Computed values

Within r2SCAN+rVV10//rev-vdW-DF2, the reaction SiClI* → SiCl* + I* on Si-terminated ZrSi2(021) (axes c < a < b) (remark: the same calculation in rev-vdW-DF2 missed its lab check) is found to have a forward barrier E$_{a}$,fwd, referenced to the adsorbed reactant of 0.21 eV.
Within transition-state theory on optB88-vdW//r2SCAN+rVV10, bis(2,4-dimethylpentadienyl)ruthenium adsorbed on a full inhibitor layer of bis(dimethylamino)dimethylsilane (bound by SiMe2(NMe2)2 + H* → SiC4H12N* + C2H7N; 2.1 per nm²) on a-SiO$_{2}$ with a surface OH coverage of 4.1 per nm² (surface cell area 1.45 nm²) (remark: not checked against measurements; one patch of a glass that a learned potential made; the slab has a lower form; with estimated vibrations) is found to have an activation energy for molecular desorption from the Arrhenius equation at 250 °C of 1.09 eV, a common logarithm of k$_{des}$ in s⁻¹ for the molecularly adsorbed species leaving intact at 150 °C of 5.9, a common logarithm of k$_{des}$ in s⁻¹ for the molecularly adsorbed species leaving intact at 250 °C of 8.5 and a common logarithm of k$_{des}$ in s⁻¹ for the molecularly adsorbed species leaving intact at 350 °C of 10.1.
Within ωB97M-V/SMD//B3LYP-D4 with 12 explicit outer waters, the aqueous equilibrium [In(C2H4NO2)(H2O)4]²⁺ + C2H4NO2⁻ ⇌ [In(C2H4NO2)2(H2O)2]⁺ + 2 H2O (ligand, in any protonation state: glycinate) (remark: this method missed its lab check; the method's mean absolute error on like measurements is 1.8 log units) is found to have a base-10 logarithm of the binding constant K at 25 °C of 7.2 and a ΔG° of reaction at 25 °C of -41.2 kJ mol⁻¹.
Within RPBE, a single ruthenium adatom on Mo(110) whose surface layer is a quarter Pd (remark: the same calculation in r2SCAN+rVV10 missed its lab check on metal adatoms; the added element's arrangement is assumed) is found to have an E$_{ads}$ (vs. isolated atom, negative = bound) of -5.615 eV.
An In atom (bonded to 5 O; 3.42 Å from the defect) at interstitial H (charge +1; as a hydroxyl; nearest metals In at 2.6 Å, In at 2.6 Å, In at 2.7 Å, In at 2.8 Å and In at 2.8 Å) in amorphous oxide of In and Zn in the atomic ratio 1:1 was studied in r2SCAN (remark: such values missed their lab check, which had only other elements; a learned potential made the glass; includes a lasting rearrangement of the glass), where its ¹¹⁵In nuclear quadrupole coupling constant (C_Q) equals -207 MHz and its EFG asymmetry parameter η equals 0.75.
O(ads) on the Al-terminated (100) face of RuAl (1.4 O/nm², most stable site) was studied in rev-vdW-DF2, where its height h of O above the top atoms of the bare surface equals 1.34 angstrom, its distance between O and the closest Al atom equals 1.79 angstrom and its Bader net atomic charge Q(O) equals -1.56 e.
An O atom (neighbours Zn at 1.94 Å (which has 4 O), Zn at 1.98 Å (4 O), Zn at 1.98 Å (4 O), Zn at 2.07 Å (4 O); 2.52 Å from the defect) at interstitial H (charge 0; as H on metal; nearest metals Zn at 1.7 Å, Zn at 1.8 Å, Zn at 2.1 Å, Zn at 3.5 Å and Ga at 3.5 Å) in amorphous In-Ga-Zn oxide (In:Ga:Zn = 2:1:3) was studied in r2SCAN (remark: a learned potential made the glass; the structure isn't a minimum in HSE06; this form is never the stable one in HSE06), where its site-projected s spin magnetisation (PAW sphere) equals 0.002 electrons and its p-orbital spin population in the atom's PAW sphere equals 0.119 electrons.
Within r2SCAN, an O atom (bonded to 1 In and 3 Zn at 1.88 to 2.17 Å) in amorphous InGaZnO$_{4}$ with a low mass density of 5.24 g cm⁻³ (quenched, defect-free, sample ID 1) (remark: such values missed their lab check; a learned potential made the glass) is found to have a ¹⁷O C_Q of 1.40 MHz and an EFG asymmetry parameter η of 0.24.